Calculated properties

At the DFT-PBE level, In2NaSr (Fm-3m) (-2.4% uniaxial strain along [110], other dimensions held) shows a lowest zone-center optical phonon frequency (negative if imaginary) of 55.28 cm^-1.

At the rigid-ion Morse (force field) level, Ca4ZnO5 (I4/m) shows a lowest zone-center optical phonon frequency (negative if imaginary) of -146.9 cm^-1.

According to DFT-PBE, Si3Ge5 (P-43m) has a lowest zone-center optical phonon frequency (negative if imaginary) of 88.61 cm^-1.

At the PW91 level, willemite-II Si3N4 (at 16 GPa) shows a lowest zone-center optical phonon frequency (negative if imaginary) of 271.3 cm^-1.

At the MACE-MPA-0 (machine-learned potential) level, CuAl3 (P4/mmm) shows a lowest zone-center optical phonon frequency (negative if imaginary) of 86.41 cm^-1.

According to GFN1-xTB (tight binding), BN (Fmm2) (-1.2% uniaxial strain along [100]) has a lowest zone-center optical phonon frequency (negative if imaginary) of 630.2 cm^-1.

At the DFT-PBEsol level, CdSiN2 (R3m) shows a lowest zone-center optical phonon frequency (negative if imaginary) of 114.9 cm^-1.

At the DFT-r2SCAN level, LaHg2 (P6/mmm) (-1% biaxial strain in the (0001) plane) shows a lowest zone-center optical phonon frequency (negative if imaginary) of 44.70 cm^-1.